{"formula": "bare Mo(110)", "case": "Cl atom (bonded to 3 Mo of the surface; one of 2 alike) of the adsorbed product of the step MoCl4* → MoCl3* + Cl* (earlier: MoCl5 dissociates at its bond to Cl), coverage 0.89 per nm²", "xc": "r2SCAN+rVV10", "remark": "the product may have lower forms", "shortest bond length Cl-Mo (to the surface) [Å]": 2.43, "longest bond length Cl-Mo (to the surface) [Å]": 2.63, "height above the adsorbate-free surface's top heavy atom [Å]": 2.0}